Calculated properties

compound & symmetry & functional & result \\
\hline
Mg$_{2}$IrPtCu$_{4}$ & I4/mmm, no. 139 & MS-B86bl & formation energy from the elements -0.23 eV atom⁻¹ \\
K$_{2}$MgCdAs$_{2}$ & P$\bar{4}$m2, no. 115 & r2SCAN & volume 27.1 Å³/atom \\